Compound, Case, Theory, Result
uncoated GaN(10-10) substrate, "ordered monolayer of the carboxylic acid C13H10O2 (R-COOH → RCOO* + H*, R = biphenyl-4-yl, H* on a surface anion), packing density 3.04 molecules/nm², 1 per supercell", rev-vdW-DF2, average number of bonds anchoring the adsorbate to the surface 2 per molecule; mean O_ads–Ga_surf bond length 1.99 Å
bare Rh(111), "ordered monolayer of the carboxylic acid C3H6O2 (R-COOH → RCOO* + ½ H2, R = ethyl), 4.6 molecules per nm², 2 per cell", rev-vdW-DF2, average number of bonds anchoring the adsorbate to the surface 2 per molecule; mean O_ads–Rh_surf bond length 2.08 Å